Calculated properties

Q: What does PBEsol (partly with r2SCAN force constants) + T-matrix give for silicon substituting for gallium in monoclinic Ga₂O₃ (Ga tetrahedral site, q = +1) (remark: not checked against measurements; the defect's scattering is probably a little low; a charged defect's resonance can depend on the cell's size)?
A: The lowest resonant phonon-scattering frequency (sharp or broad, from the scattering phase shifts) is 5.5 THz.

Task: estimate the r2SCAN + T-matrix result for La on B's site in BN (F-43m) (charge +2) (remark: not checked against measurements; the defect's scattering is probably a little low; a charged defect's resonance can depend on the cell's size).
Answer: lowest resonant phonon-scattering frequency (sharp or broad, from the scattering phase shifts) 4.7 THz

Q: What does HSE06 (partly with r2SCAN force constants) + T-matrix give for yttrium substituting for aluminum in w-AlN (uncharged) (remark: not checked against measurements)?
A: The lowest resonant phonon-scattering frequency (sharp or broad, from the scattering phase shifts) is 3.7 THz.

Q: What does r2SCAN + T-matrix give for lead substituting for carbon in 4H-SiC (P6₃mc) (4H polytype, C(h) site, q = 0) (remark: not checked against measurements)?
A: The lowest resonant phonon-scattering frequency (sharp or broad, from the scattering phase shifts) is 3.1 THz.

Q: What does HSE06 (partly with r2SCAN force constants) + T-matrix give for antimony substituting for aluminum in α-Al₂O₃ (q = -2, with off-site relaxation of the antimony atom) (remark: not checked against measurements; the defect's scattering is probably a little low; a charged defect's resonance can depend on the cell's size; the change in the bonds probably reaches beyond the atoms calculated)?
A: The lowest resonant phonon-scattering frequency (sharp or broad, from the scattering phase shifts) is 3.9 THz.

Q: What does r2SCAN + T-matrix give for aluminum at an interstitial site in cubic diamond (C) (q = +2, spin S = 1/2) (remark: not checked against measurements; leaves out scattering by the defect's spin or reorientation)?
A: The lowest resonant phonon-scattering frequency (sharp or broad, from the scattering phase shifts) is 9.5 THz.

Task: estimate the PBEsol (partly with r2SCAN force constants) + T-matrix result for phosphorus at an interstitial site in periclase (MgO) (q = -1) (remark: not checked against measurements; the defect's scattering is probably a little low; a charged defect's resonance can depend on the cell's size).
Answer: lowest resonant phonon-scattering frequency (sharp or broad, from the scattering phase shifts) 3.6 THz

Task: estimate the HSE06 (partly with r2SCAN force constants) + T-matrix result for titanium substituting for zinc in GaInZnO₄ (R3m) (ordered structure, +2 charge state) (remark: not checked against measurements; the defect's scattering is probably a little low; a charged defect's resonance can depend on the cell's size; the real, disordered material conducts heat much less well).
Answer: lowest resonant phonon-scattering frequency (sharp or broad, from the scattering phase shifts) 2.5 THz

Q: What does r2SCAN + T-matrix give for hydrogen substituting for arsenic in zinc blende GaAs (charge q = 0, off-site relaxation of H, quasi-interstitial beside the vacant site) (remark: not checked against measurements; rough, as an atom is too loosely held to be harmonic)?
A: The lowest resonant phonon-scattering frequency (sharp or broad, from the scattering phase shifts) is 1.4 THz.